Computed values

amorphous InGaZnO4, In atom (bonded to 5 O; 3.02 Å from the defect) at an O vacancy holding one H (charge -1; as H on metal; the missing O was bonded to 1 In, 1 Ga and 2 Zn; nearest metals Zn at 1.9 Å, Zn at 2.1 Å, In at 2.7 Å, Ga at 2.7 Å and Zn at 3.1 Å)
functional: r2SCAN meta-GGA
remark: not checked against measurements; a learned potential made the glass; metals trap two of the electrons, and in HSE06 such forms are almost never as stable as charge +1; without the cell's charged background, about 0.2 eV higher per unit of positive charge; with the core hole its sign may differ
ΔE$_B$(In 1s, initial state) with respect to the pristine-film In average: -0.28 eV
In 1s binding energy shift in the initial-state approximation, relative to the same atom without the defect: -0.24 eV